DFT results

- magnesium indium silicide (Mg5In2Si2) (Cmce, #64): r2SCAN meta-GGA field gradient Vzz (In) -12.4 ×10²¹ V/m², field gradient's asymmetry (In) 0.46, quadrupole coupling size (In) 232 MHz, highest NQR line (In) 38.0 MHz, field gradient Vzz (Si) -0.79 ×10²¹ V/m², field gradient's asymmetry (Si) 0.00
- Hf3PtC (Cmcm): r2SCAN meta-GGA field gradient Vzz (C) -0.30 ×10²¹ V/m², field gradient's asymmetry (C) 0.90
- silver platinum oxide (AgPt2O6) (P-31m, #162): r2SCAN meta-GGA field gradient Vzz (Ag) 2.73 ×10²¹ V/m², field gradient's asymmetry (Ag) 0.00, field gradient Vzz (O) -12.2 ×10²¹ V/m², field gradient's asymmetry (O) 0.02, quadrupole coupling size (O) 7.55 MHz, highest NQR line (O) 2.26 MHz
- KNa(SH)2 (C2/m): r2SCAN+rVV10 field gradient Vzz (K) 1.42 ×10²¹ V/m², field gradient's asymmetry (K) 0.64, quadrupole coupling size (K) 2.07 MHz, highest NQR line (K) 1.10 MHz, field gradient Vzz (Na) 0.43 ×10²¹ V/m², field gradient's asymmetry (Na) 0.20
- In6I3BrCl2 (C2/m): r2SCAN+rVV10 field gradient Vzz (Br) 15.0 ×10²¹ V/m², field gradient's asymmetry (Br) 0.16, quadrupole coupling size (Br) 112 MHz, highest NQR line (Br) 56.3 MHz, field gradient Vzz (Cl) -2.73 ×10²¹ V/m², field gradient's asymmetry (Cl) 0.85
- Ba-Sr-Mg compound BaSr2Mg3 (P4/mmm, #123): r2SCAN meta-GGA field gradient Vzz (Ba) -3.02 ×10²¹ V/m², field gradient's asymmetry (Ba) 0.00, quadrupole coupling size (Ba) 17.2 MHz, highest NQR line (Ba) 8.61 MHz, field gradient Vzz (Sr) 0.78 ×10²¹ V/m², field gradient's asymmetry (Sr) 0.00
- Hf3TeBr7 (Cm, #8): r2SCAN+rVV10 field gradient Vzz (Te) 6.10 ×10²¹ V/m², field gradient's asymmetry (Te) 0.05
- scandium rhodium germanide (ScRh4Ge6) (I-42m, #121): r2SCAN meta-GGA field gradient Vzz (Sc) 4.25 ×10²¹ V/m², field gradient's asymmetry (Sc) 0.00, quadrupole coupling size (Sc) 22.6 MHz, highest NQR line (Sc) 4.84 MHz, field gradient Vzz (Rh) -4.10 ×10²¹ V/m², field gradient's asymmetry (Rh) 0.63